First-principles data

compound; case; theory; remark; result
aqueous cleavage of the Si-O bond of Si(OSi(OH)3)F2-OSi(OH)3 (a cluster model of SiO2) by HF with H3O⁺; 3 extra explicit H2O, [preassociated etchant] = 1 M, associative mechanism; r²SCAN-D4/SMD//B3LYP-D4; "this method missed its lab check; in ωB97M-V/SMD it lies below a neighboring minimum, so is no barrier from that side"; "TS2 free energy referenced to the free reactants (H-transfer step, T = 25 °C) 30.9 kJ mol⁻¹; free energy of the third transition state (Si-O bond breaking) with respect to the isolated reactants at 25 °C 35.5 kJ mol⁻¹"
wet-etch step in which aqueous HF breaks the Ge-O bond of GeH(GeH3)2-OH (a cluster representing germanium); explicit solvation by 3 further H2O, 1 mol dm⁻³ etchant, by an associative mechanism; LC-ωPBE-D3(BJ)/SMD//B3LYP-D4; "this method missed its lab check; no saddle was found, so a constrained structure stands in for it; in ωB97M-V/SMD it lies below a neighboring minimum, so is no barrier from that side"; Gibbs free energy of TS2 (Ge–O bond cleavage) relative to the separated reactants at 25 °C 12.5 kJ mol⁻¹